First-principles data

## low-cristobalite SiO₂(101) (single-silanol coverage: 4.9 nm⁻²), band of the C-H stretch of CH bonded to two C and Ru (the lower in wavenumber of 2 such; 3 modes per cell) at the reacting site after the step Ru(chd)(CO)3 → Ru(chd)(CO)2* + CO (chd = 1,3-cyclohexadiene), supercell cross-section 1.6 nm²
r²SCAN+rVV10 results
remark: not checked against measurements; the product may have lower forms
surface-normal component of the infrared intensity per cell: 14 km/mol